Calculated properties

transition state for the gas-phase protolysis reaction Ru(CH<sub>3</sub>O)F<sub>4</sub> + CH<sub>3</sub>OH → Ru(CH<sub>3</sub>O)<sub>2</sub>F<sub>3</sub> + HF, doublet reaction channel by ωB97X-D3(BJ) (remark: spin-contaminated) → r(Ru–F) for the bond being broken 2.14 Å, MBO of the breaking Ru–F bond 0.40, r(H–O) for the bond being broken 1.33 Å, MBO of the breaking H–O bond 0.32, incipient Ru–O bond distance 1.96 Å, Mayer's bond order for the nascent ruthenium-oxygen bond 0.72
first-order saddle point on the gas-phase ligand-exchange pathway from RuOF<sub>4</sub> + AlI<sub>3</sub> to RuOF<sub>3</sub>I + AlFI<sub>2</sub>, step 2 of 2 on the singlet surface by ωB97X-D3(BJ) → length of the Ru–F bond that is cleaved in the reaction 2.17 Å, Mayer bond order (MBO) of the Ru–F bond cleaved during the reaction 0.36, length of the Al–I bond that is cleaved in the reaction 2.79 Å, Mayer bond order (MBO) of the Al–I bond cleaved during the reaction 0.41, separation of the ruthenium and iodine atoms between which the reaction forms a bond 2.62 Å, Ru-I Mayer bond order (bond formed by the reaction) 1.02